Calculated properties

Calculations on Ti in place of one Si atom in the top plane of the Si/Ti-terminated TiSi(210) surface (axes b < c < a) with rev-vdW-DF2 (remark: this method missed its lab check on pure metals) yield a substitution energy (Ti taken from solid Ti, Si returned to solid Si) of 2.50 eV and a segregation energy (from the like site 5.0 Å deep, negative if this site is favored) of -0.13 eV.
Calculations on a Si dangling bond (backed by three N) with added S near the interface of SiO2 on Si3N4 (6.8 Å into the amorphous Si3N4 from interface 1) with HSE06 hybrid DFT (remark: one site in one model; the passivant also bonds to other atoms) yield a net spin moment (charge state -3) of 0.00 μB, a length of the S atom's shortest bond, to Si (charge state -3) of 2.228 Å and an intrinsic atomic orbital (IAO) charge of the S atom (charge state -3) of -0.31 e.
With rev-vdW-DF2, we obtain for an ordered monolayer of the carboxylic acid C19H38O2 (R-COOH → RCOO* + ½ H2, R = octadecyl) on unmodified RuAl (110) surface (5.32 molecules per nm², 2 per cell) (remark: this kind of calculation missed its lab check; r2SCAN+rVV10's magnetism here may be an artefact; such changes were mostly too negative) a change in work function on coating of -1.60 eV.
With B3LYP-D4/C-PCM, we obtain for the aqueous oxidation of the Si-H bond in SiH3-H by H2O2 with HF (3 further explicit waters, etchant at 1 mol/L, its parts already together, one-step oxidation) (remark: this method missed its lab check) a Gibbs energy rise at 25 °C (between the two points that set ωB97M-V's barrier) of 130.5 kJ/mol.
Calculations on an O atom (bonded to 4 In at 2.13 to 2.30 Å) in amorphous In-Ga-Zn oxide (In:Ga:Zn = 10:1:1) (defect-free, quenched sample 6) with r2SCAN with semicore states (remark: such values missed their lab check; a learned potential made the glass) yield a quadrupole coupling C_Q of ¹⁷O of -1.27 MHz.
Calculations on a surface O atom (bonded to H and Si, and to Hf of the adsorbate; 3.3 Å below the adsorbate-free surface's top heavy atom; one of 2 alike) beside intact adsorbed HfF4 on amorphous SiO2 with 2.1 OSiMe3 and 2.1 OH per nm² (coverage 0.69 per nm²) with r2SCAN ΔSCF on r2SCAN+rVV10 geometries (remark: its lab check passed, but had no case like this; one small patch, and a learned potential made the glass; the surface is metastable, as it has a lower form) yield a core-level O 1s binding energy (from the vacuum level of the adsorbate-free surface, calibrated to one measured line) of 538.62 eV, a core-level O 1s binding-energy shift (relative to the substrate's own line) of 1.04 eV, an initial-state part of the O 1s shift (relative to the substrate's own line) of 0.66 eV and a final-state (screening) part of the O 1s shift (relative to the substrate's own line) of 0.38 eV.
Calculations on S migration by the vacancy mechanism in α-quartz GeO2 (P3121) (path: the lowest for long-range travel along one line, on O's site, paired with a vacancy of O, charge +2) with DFT (PBEsol) (remark: a rival form or path lies close; depends on the cell's size; not checked against measurements) yield a migration volume (positive if pressure raises the barrier) of -10.2 Å³, a slope of the migration barrier with tensile biaxial strain in the (001) plane of -12 meV/%, a slope of the migration barrier with tensile strain under uniaxial stress along [100] (minimum over orientations) of -90 meV/% and a slope of the migration barrier with tensile strain under uniaxial stress along [100] (maximum over orientations) of 61 meV/%.
Calculations on a Ga atom (with a share of the trapped electrons; neighbours O at 1.91, 1.92 and 1.95 Å; nearest metal In at 2.67 Å; 1.71 Å from the defect) at an O vacancy with one H 3.5 Å away (charge -1; as H on metal; the missing O was bonded to 1 In and 2 Ga; the metals nearest to the vacant site are In at 1.5 Å, Ga at 1.7 Å, In at 2.6 Å, Ga at 2.9 Å and Ga at 3.2 Å) in a-In–Ga–Zn–O with cation ratio In:Ga:Zn = 1:2:1 with r2SCAN meta-GGA (remark: a learned potential made the glass; metals trap two of the electrons, and in HSE06 such forms are almost never as stable as charge +1) yield a gain of s electrons in the atom's sphere (relative to the same atom without the defect) of 0.08.
Calculations on bismuth replacing cadmium in zinc-blende cadmium(II) sulfide (No. 216) with HSE06 hybrid DFT yield a distance from the Bi atom to its nearest neighbour, S (charge +1) of 2.66 Å and a displacement of the Bi atom from the lattice site (charge +1) of 0.09 Å.
With rev-vdW-DF2, we obtain for (CH3)2NNH2(ads) → CH3N(CH2)NH2(ads) + H(ads) on Mo(110) at a (CH3)3CN precoverage of 2.9 nm⁻² (1.75 nm² cell) a C-H distance in the transition state (breaking bond) of 1.41 Å, a magnitude of the transition state's imaginary frequency (rigid slab) of 1061 cm-1, a net Bader charge on the adsorbate in the transition state of -0.32 e and a zero-point correction to the forward barrier of -0.13 eV.
With optB88-vdW//rev-vdW-DF2, we obtain for the reaction Co(tmeda)* → Co* + tmeda* on Co/Si-terminated CoSi2(110) (tmeda: tetramethylethylenediamine) (remark: the same calculation in rev-vdW-DF2 missed its lab check; the saddle is mainly another motion than the bond's breaking) an activation barrier from the adsorbed reactant of 0.49 eV.
Calculations on an ordered monolayer of the carboxylic acid C5H10O2 (R-COOH → RCOO* + ½ H2, R = butyl) on bare WC(0001), ending in W (5.47 molecules per nm², 2 per cell) with BEEF-vdW on rev-vdW-DF2 geometries (remark: not checked against measurements) yield a work function of the uncoated surface of 5.10 eV.
Calculations on Al(C2H5)Cl2 adsorbed on the (10-11) facet of Ni2Al3 with Al as the terminating layer with RPBE//rev-vdW-DF2 (remark: the same calculation in rev-vdW-DF2 missed its lab check) yield an adsorption energy (negative if bound) of -1.58 eV and a formation energy (against Al(s), CH4(g), HCl(g) and H2(g)) of -2.08 eV.
With r2SCAN meta-GGA, we obtain for an extra Mg atom in amorphous SiOCN with 11% H (charge 0, mean over cells' lowest sites) (remark: not checked against measurements; the glass is a bond-switching model; the glass settled further in some cells) a solution energy (against bulk Mg) of -0.26 eV and a solution energy (against a free Mg atom) of -1.97 eV.
With r2SCAN meta-GGA, we obtain for P substituting for Si, plus added H, near the SiO2/Si(001) interface in structural model 3 (3.4 Å into the Si from interface 1) (remark: one site in one model; the same calculation in HSE06 missed its lab check) a transition level above valence band of Si (+2/0) of 0.04 eV.
Calculations on the aqueous cleavage of the Cd-Se bond of Cd(OH)(H2O)2-SeH (a cluster model of CdSe) by OH⁻ (3 further explicit waters, etchant at 1 mol/L, hydrolysis) with r2SCAN-D4/SMD//B3LYP-D4 (remark: this method missed its lab check; the metal has fewer neighbors than in many solids, so may react far more easily than its film; the metal may hold too few waters; ωB97M-V's barriers on metals are below measured ones) yield a Gibbs energy barrier at 25 °C (largest rise from the reactants or any minimum reached first) of 61.6 kJ/mol and a log10 of the Eyring rate per bond in s⁻¹ (25 °C, 1 mol/L of etchant) of 2.0.
Calculations on In on Hf's site next to Lu on Hf's site in monoclinic HfO2 (P21/c) (charge -1, spin 1/2, about C1 symmetry, nucleus: In with 7 O at 2.11 to 2.38 Å, part of the defect, 2.28 Å from the atom with the most spin) with HSE06 hybrid DFT (remark: this charge is never the stable one; the isotropic part lacks core polarization) yield an isotropic ¹¹⁵In hyperfine coupling a of -55.0 MHz and an axial ¹¹⁵In hyperfine coupling b (A∥ = a + 2b) of -1.15 MHz.
With PBEsol ΔSCF on r2SCAN+rVV10 geometries, we obtain for a surface Cu atom (bonded to 8 Cu, and to Cl of the adsorbate; 0.1 Å above the adsorbate-free surface's top heavy atom; one of 5 alike) beside reacted SiH2Cl2 (split into ClH2Si (on Cu) and Cl (on Cu)) on clean Cu(100) surface (coverage 0.99 per nm²) (remark: its lab check passed, but had no case like this; other products may be lower) a core-level Cu 2p3/2 binding energy (from the Fermi level, calibrated to one measured line) of 932.52 eV and a core-level Cu 2p3/2 binding-energy shift (relative to the substrate's own line) of -0.29 eV.
Calculations on an In atom (bonded to 6 O; 3.83 Å from the defect) at interstitial H (charge -1; as H on metal; nearest metals In at 1.8 Å, In at 2.3 Å, In at 2.4 Å, In at 3.6 Å and In at 3.7 Å) in a-InZnO (In:Zn = 5:1) with r2SCAN meta-GGA (remark: such values missed their lab check, which had only other elements; a learned potential made the glass; usually not the lowest form at this charge; includes a lasting rearrangement of the glass) yield a quadrupole coupling C_Q of ¹¹⁵In of 121 MHz and a field-gradient asymmetry η of 0.85.
Calculations on polar orthorhombic (Pca21) Hf0.25Zr0.75O2 with Si on 3.12% of the cation sites (stress-free, one quasi-random Zr24Hf7SiO64 cell, single domain, axis 1 the long one and 3 along the polarization as counted from fluorite) with HSE06 hybrid DFT (remark: not checked against measurements) yield a piezoelectric constant e33 of -1.60 C/m², a piezoelectric constant e31 of -2.31 C/m², a piezoelectric constant e32 of -1.72 C/m², a piezoelectric constant e15 of -0.51 C/m² and a piezoelectric constant e24 of 0.74 C/m².
With r2SCAN+rVV10, we obtain for a short-circuited Ni(111)/HfO2(111)/Ni(111) capacitor with the film in the ferroelectric Pca2_1 phase (6 cation planes thick, fcc Ni strained to fit the film, abrupt single-domain model, polarization counted from cubic fluorite) (remark: not checked against measurements) an out-of-plane electric field in the film (negative if it opposes the polarization) of 0.5 MV/cm.
Calculations on Al(CH3CH(CH2)CH3)3(ads) → Al(CH3CH(CH2)CH3)2(ads) + CH3CH(CH2)CH3(ads) on NiAl(100), Al termination with RPBE//rev-vdW-DF2 (remark: the top lies below the separated reactants or products) yield an energy of the transition state relative to the gas-phase reactant of 0.12 eV.
With LAK on r2SCAN geometries, we obtain for an O atom (bonded to 2 In and 1 Ga; to 3 In and 1 Ga without the defect; 3.14 Å from the defect) at an O vacancy holding one H (charge -1; as H on metal; the missing O was bonded to 4 In; nearest metals In at 1.9 Å, In at 2.1 Å, In at 2.4 Å, In at 2.9 Å and Ga at 3.5 Å) in a-In–Ga–Zn–O with cation ratio In:Ga:Zn = 3:2:1 (remark: such values missed their lab check; a learned potential made the glass; it may ionize in a larger cell; metals trap two of the electrons, and in HSE06 such forms are almost never as stable as charge +1) a quadrupole coupling C_Q of ¹⁷O of 4.36 MHz.
With r2SCAN meta-GGA, we obtain for an O vacancy (charge +1; the missing O was bonded to 2 Ga and 1 Zn; nearest metals Ga at 1.9 Å, Zn at 2.5 Å, Zn at 2.9 Å, Ga at 3.2 Å and Ga at 3.5 Å) in amorphous Ga-Zn oxide (Ga:Zn = 2:1) (remark: not checked against measurements; a learned potential made the glass; this form is never the stable one in HSE06) a standard deviation of the whole ESR pattern from In, Ga and H hyperfine splittings of 111.3 mT, a standard deviation of the whole ESR pattern from In, Ga and H hyperfine splittings (without the nucleus that adds most) of 10.8 mT and a participation ratio of the spin (as a share of a cell of about 170 atoms) of 0.027.
With HSE06 on r2SCAN geometries, we obtain for a Ga atom (neighbours O at 1.85, 1.92 and 1.94 Å; nearest metal Ga at 2.99 Å; 3.69 Å from the defect) with the most spin in its sphere at an O vacancy holding one H (charge 0; as H on metal; the missing O was bonded to 1 In and 2 Ga; nearest metals Ga at 1.8 Å, Ga at 2.2 Å, In at 2.4 Å, In at 3.2 Å and In at 3.7 Å) in amorphous InGaZnO4 (cooled at 3 K/ps) (remark: not checked against measurements; a learned potential made the glass; it may ionize in a larger cell; this method's Ga and In couplings were 30 to 70% too small in two measured radicals; the isotropic part lacks core polarization; this form is never the stable one in HSE06) an isotropic ⁶⁹Ga hyperfine coupling of 4167 MHz, a principal ⁶⁹Ga hyperfine value (smallest in size) of 4100 MHz, a principal ⁶⁹Ga hyperfine value (middle in size) of 4102 MHz and a principal ⁶⁹Ga hyperfine value (largest in size) of 4299 MHz.
With RPBE on r2SCAN+rVV10 geometries, we obtain for a shorted FeCAP made of (001)-oriented Pca21 ZrO2 and (0001)-oriented, boron-terminated TiB2 electrodes (8 cation planes thick, AlB2-type TiB2 strained to fit the film, abrupt single-domain model, polarization counted from cubic fluorite) (remark: the same calculation in r2SCAN+rVV10 missed its lab check; includes any change in the interface's bonding) a change in the electron barrier on polarization switching (pointing away from the electrode minus toward it) of -0.66 eV.
With r2SCAN meta-GGA, we obtain for a complex of carbon replacing arsenic and lithium in an interstitial position in ZB gallium(III) arsenide (charge 0, C3v symmetry, local vibrational mode: the 2nd highest of 4, 2-fold degenerate) an isotope shift of the harmonic wavenumber (¹³C in place of ¹²C at the defect's C) of -19.3 cm-1.
Calculations on rhodium replacing gallium in α-gallium(III) nitride (charge +1, spin 1/2, about C1 symmetry) with PBEsol on HSE06 geometries yield a net spin on all the Ga atoms of 0.06 electrons, a net spin on all the N atoms of 0.43 electrons and a net spin on all the Rh atoms of 0.51 electrons.
Calculations on the reaction Ru(C6H6)(tmm)* → Ru(cyclo[CCHCHCHCHCH])(tmm)* + H* on Ru(0001) precovered with 3.1 tmm per nm² (1.59 nm² cell, tmm: trimethylenemethane) with harmonic transition-state theory on optB88-vdW//rev-vdW-DF2 (remark: the same calculation in rev-vdW-DF2 missed its lab check on clean surfaces' barriers; the barrier may be too high, as the path starts above the reactants' lowest state; may be too fast, as any rise to the separated fragments isn't counted) yield a log10 of the forward rate constant in s⁻¹ (200 °C) of -7.9, a log10 of the forward rate constant in s⁻¹ (300 °C) of -4.4, a log10 of the forward rate constant in s⁻¹ (400 °C) of -2.0 and a log10 of the reaction probability per collision from the gas (300 °C, if the layer doesn't block it) of -15.4.
Calculations on a complex of carbon replacing nitrogen and a silicon-on-nitrogen antisite in beta-silicon nitride (No. 176) (in its lowest form at each charge) with DD-r2SCAN (remark: the pair may not be bound; not checked against measurements) yield a relaxation volume (charge -2, Fermi level at the valence band top) of 15.8 Å³, a relaxation volume (charge -2, Fermi level at the conduction band bottom) of 11.3 Å³, a slope of the formation energy with tensile biaxial strain in the (001) plane (charge -2, Fermi level at the valence band top) of -336 meV/%, a slope of the formation energy with tensile strain under uniaxial stress along [100] (charge -2, Fermi level at the valence band top, minimum over orientations) of -273 meV/% and a slope of the formation energy with tensile strain under uniaxial stress along [100] (charge -2, Fermi level at the valence band top, maximum over orientations) of 149 meV/%.
With r2SCAN+rVV10//rev-vdW-DF2, we obtain for conversion of surface-bound cyclo[C(CH3)(O)CHCHCHCH] to cyclo[C(CH3)(O)CHCCHCH] by O adatoms, with OH* as co-product, on Rh(100) (remark: not checked against measurements) a reaction energy (each species adsorbed separately) of 0.42 eV.
With LAK ΔSCF on r2SCAN geometries, we obtain for a Ga atom (with a share of the trapped electrons; neighbours O at 1.92, 1.92 and 1.97 Å; nearest metal Ga at 2.50 Å; 1.87 Å from the defect) at an O vacancy (charge 0; the missing O was bonded to 4 Ga; nearest metals Ga at 1.9 Å, Ga at 1.9 Å, Ga at 2.4 Å, Ga at 2.8 Å and Ga at 3.1 Å) in a-InGaO (In:Ga = 1:5) (remark: not checked against measurements; a learned potential made the glass; includes a lasting rearrangement of the glass) a core-level Ga 2p binding-energy shift (relative to its element's mean in the defect-free film) of -0.61 eV.